DFT results

At the r²SCAN level, an O atom (bonded to 1 In, 1 Ga and 1 Zn; 2.84 Å from the defect) at interstitial H (charge -1; as H on metal; nearest metals In at 1.8 Å, In at 2.0 Å, In at 3.3 Å, Zn at 3.4 Å and Ga at 3.4 Å) in amorphous InGaZnO4 of low density (5.53 g/cm³) (remark: such values missed their lab check; a learned potential made the glass; usually not the lowest form at this charge) shows a quadrupole coupling C_Q of ¹⁷O of 4.61 MHz and a field-gradient asymmetry η of 0.48.